Simulation summary

According to HSE06 on r2SCAN geometries, a lattice Al atom given an initial recoil energy in AlF3 (176-atom α-AlF3 supercell at 0 K, 6-fold F-coordinated recoil atom, direction ≈ [11-20] + 3°, 38° to the nearest bond, b = 0.2 Å for the Al atom 4.8 Å ahead, one trajectory, T_recoil = 61.6 eV) (remark: not checked against measurements) has an excess potential energy ΔE_pot over the pristine lattice at the trajectory's highest-energy snapshot of 41.72 eV.
According to r2SCAN, a lattice Ga atom given an initial recoil energy in InGaAs2 (CuAu-ordered zinc-blende lattice, recoiling atom coordinated by 4 As, 144-atom supercell at 0 K, launched roughly 3° away from [111] (5° from the nearest bonded neighbour), 0.2 Å impact parameter on the As atom 2.5 Å ahead, one trajectory, recoil energy 13.1 eV) (remark: not checked against measurements) has an excess potential energy ΔE_pot over the pristine lattice at the trajectory's highest-energy snapshot of 10.21 eV.
At the PBEsol on r2SCAN geometries level, a recoiling N atom in BN (hexagonal BN structure, bonded to 3 B, 192-atom cell at 0 K, at r2SCAN+rVV10's lattice, kicked about 3° off [11-20], 33° from pointing at a bonded neighbour, on a line that passes 0.1 Å from the N atom 2.5 Å ahead, one trajectory after a recoil of 32.6 eV) (remark: not checked against measurements) shows an excess potential energy ΔE_pot over the pristine lattice at the trajectory's highest-energy snapshot of 23.57 eV.
At the r2SCAN molecular dynamics level, a lattice Se atom given an initial recoil energy in WSe2 (2H polytype, coordinated by 3 W, 150-atom supercell, T = 0 K, r2SCAN+rVV10 lattice parameters, recoil direction about 3° from [10-10] and 65° from the direction to a bonded neighbor, impact parameter 1.5 Å with the W atom 3.9 Å ahead, single trajectory at a recoil energy of 51.4 eV) shows a potential energy relative to the perfect crystal at 62.08 fs of 22.94 eV, a potential energy relative to the perfect crystal at 94.17 fs of 35.46 eV, a potential energy relative to the perfect crystal at 140.08 fs of 40.49 eV, a potential energy relative to the perfect crystal at 208.18 fs of 32.61 eV, a potential energy relative to the perfect crystal at 308.52 fs of 35.29 eV and a potential energy relative to the perfect crystal at 464.94 fs of 28.06 eV.